[ωB97M-V without VV10//ωB97X-D3(BJ)] gaseous Sn(OMe)2, name: dimethoxotin (remark: not checked against measurements): orientationally averaged static electronic polarizability = 11.3 Å3
[ωB97M-V without VV10//ωB97X-D3(BJ)] gaseous FeH(CO), name: carbonylhydridoiron (remark: not checked against measurements): orientationally averaged static electronic polarizability = 7.86 Å3
[ωB97M-V without VV10//ωB97X-D3(BJ)] gaseous CuCp(OH2), name: aqua(cyclopentadienyl)copper (remark: not checked against measurements): orientationally averaged static electronic polarizability = 12.7 Å3
[ωB97M-V without VV10//ωB97X-D3(BJ)] gaseous PtF5, name: platinum pentafluoride (remark: not checked against measurements): orientationally averaged static electronic polarizability = 7.39 Å3
[ωB97M-V without VV10//ωB97X-D3(BJ)] gaseous Ni(EtCp)H, name: (ethylcyclopentadienyl)hydridonickel (remark: not checked against measurements): orientationally averaged static electronic polarizability = 15.6 Å3
[ωB97M-V without VV10//ωB97X-D3(BJ)] gaseous GeCl3(OSiMe3), name: trichloro(trimethylsiloxy)germane (remark: not checked against measurements): orientationally averaged static electronic polarizability = 19.7 Å3
[ωB97M-V without VV10//ωB97X-D3(BJ)] gaseous ZrCl4(CO), name: carbonyltetrachlorozirconium (remark: not checked against measurements): orientationally averaged static electronic polarizability = 16.4 Å3
[ωB97M-V without VV10//ωB97X-D3(BJ)] gaseous AlH(NH2)2, name: diamidohydridoaluminium (remark: not checked against measurements): orientationally averaged static electronic polarizability = 6.86 Å3